Simulation summary

| compound | system | functional | remark | reaction energy for defect passivation by N$_2$ molecules (negative for exothermic), Fermi level at gap centre of orthorhombic-phase HfO$_2$ [eV] | passivation reaction energy (negative if exothermic) from NH3, releasing 3/2 H2 (Fermi level at mid-gap of orthorhombic HfO2) [eV] |
|---|---|---|---|---|---|
| an O vacancy with added N near the interface of orthorhombic HfO2(100) on amorphous SiO2 | 0.7 Å into the orthorhombic HfO2 from interface 1 | HISS | one site in one model; a lower state of another sort isn't counted; not checked against measurements | 2.34 | 3.57 |